DFT results

W3MoO12 (I4mm) (+1.6% uniaxial strain along [001]) was studied in rev-vdW-DF2, where its electron effective mass equals 0.25 m₀.
TiCO4 (P63mc) was studied in GGA-PBE, where its electron effective mass equals 2.84 m₀.
Within GLLB-SC, AgGaSeS (I2₁2₁2₁, no. 24) is found to have an electron effective mass of 0.14 m₀.
Zr2TiO6 (P-3m1) was studied in LAK, where its electron effective mass equals 2.15 m₀.